H-passivated AlN(0001), except at the reaction site, reaction GaCl3(g) + NH2* → NH(GaCl2)* + HCl(g) (exchange with a surface group; the two bonds swap partners) at a surface Al atom, H on 3 of every 4 surface atoms, including a neighbouring Al, 1.00 nm² slab cell
functional: r²SCAN+rVV10
remark: the surface rearranged as it relaxed
r(Ga-N), bond formed, in the product geometry: 1.82 Å